Al₂In₄As₅Sb [No. 156], neutral native Sb interstitial, 36-atom supercell
functional: r²SCAN
remark: doubtful: the cell, or its vacuum, may be too small for this result
greatest distance moved by any host atom: 2.081 Å

CoTa₅(100) surface [No. 12], 19.2 Å thin film
functional: N12
electron work function: 3.77 eV